[HSE06+D3(BJ)] AsSeCl in P6₃mc, No. 186: mean electron mass = 0.29 m_e
[rVV10] Nb₂MoVS₈ in P6̄m2, No. 187: bulk modulus = 52 GPa
[r²SCAN] Ga₅N₃P₂ in R3m, No. 160, Eu atom occupying a Ga lattice site (site 3 of 5), 1 of 15 replaced: net spin moment of the cell = 6.441 μB, largest spin moment on one atom = 6.400 μB
[PET-OMat-S (machine-learned potential)] MgLa₃Zn₄ in R3̄m, No. 166 (remark: without LO-TO splitting): top optical phonon = 166 cm-1